First-principles data

GaNi4Pt4, thin film exposing the (100) face, about 8 Å thick (on the ordered crystal's own axes), with Au for the outermost Ni by DFT (PBEsol) → density of states within about 0.2 eV of the Fermi level 0.973 states/eV per atom
tetragonal Ni8Ru (110) [I4/mmm], 10.5 Å film by r2SCAN meta-GGA → magnetic moment 0.86 μB/atom
cotunnite HfO2 [Pnma], Pd substituting for Hf, 1 in 8 by r2SCAN+D3(BJ)-ATM → calculated gap between filled and empty levels 2.122 eV
PtTa2S6 [C2/m], As substituting for S (site 1 of 3), 1 in 18 by SOGGA → density of states within about 0.4 eV of the Fermi level 0.182 states/eV per atom